Q: What does HSE06 give for Na4NiPtSe4 (space group Cm)?
A: The calculated E_gap is 1.68 eV.

Task: estimate the TPSS result for a neutral Pd vacancy in PdF3 (space group R-3c) (32-atom cell).
Answer: density of states within about 0.4 eV of the Fermi energy 0.793 states/eV per atom

Q: What does HSE06 give for the MoRuIrO6(11-20) surface (space group P3m1, no. 156) (6.9 Å thin film) (remark: doubtful)?
A: The maximum site-projected spin moment is 1.671 μ_B.

Task: estimate the MS-PBEl result for TiCoAl (space group Cmcm, no. 63) (remark: doubtful: it includes the strain energy of another functional's geometry).
Answer: E_form -0.49 eV per atom